Simulation summary

When a neutral Ir vacancy (12-fold site) in CrIr2 (P-62m) (27-atom cell) is calculated with r2SCAN+rVV10, the near-Fermi-level density of states (DOS, window half-width ≈ 0.4 eV) is 0.931 states/eV per atom. We ran r2SCAN-L on a substitutional cadmium impurity at the magnesium site (next to 4 Ir, 4 Li and 6 Mg) in cubic Li2MgIr (P-43m) (substitution level 1/8) and found that its near-Fermi-level density of states (DOS, window half-width ≈ 0.4 eV) is 0.333 states/eV per atom. When the (10-10) surface of alpha-uranic oxide (P-3m1) (16.3 Å slab) is calculated with HSE06, the E_vac − E_CBM is 5.30 eV. When Ti2Mo2Rh (I4/mmm) is calculated with HSE06, the near-Fermi-level density of states (DOS, window half-width ≈ 0.2 eV) is 0.265 states/eV per atom. We ran r²SCAN on a neutral P interstitial in Ga8P7As (Fmm2) (32-atom cell) and found that its max. displacement of host atoms is 0.723 Å. We ran PBEsol on La substituting for Y (next to 2 Pt, 1 S and 3 Se) in Y4PtSe2S (P2/m) (1 in 16) and found that its ΔE_sub is -0.01 eV. When the (11-20) surface of rhombohedral HgPbO3 (R-3) (11.6 Å slab) is calculated with MS1, the ionization energy is 6.55 eV. When a substitutional copper impurity at the cobalt site (site 4 of 7) in trigonal Co7Pd2Ni (P3m1) (with 3.57% copper) is calculated with PBEsol, the near-Fermi-level density of states (DOS, window half-width ≈ 0.4 eV) is 0.977 states/eV per atom, the spin polarisation near the Fermi level is -62.12 %, the net spin magnetic moment per cell is 50.89 μB and the maximum local spin moment is 1.818 μB. We ran r²SCAN on the (110) surface of zircon-type scandium orthovanadate (I41/amd) (9.6 Å slab) and found that its E_vac − E_CBM is 5.17 eV. We ran r²SCAN on CuO2Br (R-3m) and found that its theoretical energy band gap is 0.00 eV. When monoclinic MgSc2TaN4 (P2/m) is calculated with optB86b-vdW, the near-Fermi-level density of states (DOS, window half-width ≈ 0.4 eV) is 0.158 states/eV per atom. When a 2D sheet of monoclinic W3Mo2S10 (Cm) (2-layer) is calculated with r2SCAN+D3(BJ) (remark: doubtful), the ionization energy is 5.51 eV.